DFT results

Compound  Space group  Method  Magnetic moment [μB per atom]
orthorhombic LiMn₃O₂(BO₃)  No. 40  r²SCAN+U  0.00
Y2InGe2  P4/mbm  PBE  0.00
orthorhombic FrLuSiS₄  No. 19  HSEsol  0.00
monoclinic MoP₂O₇  No. 5  r²SCAN+U  0.00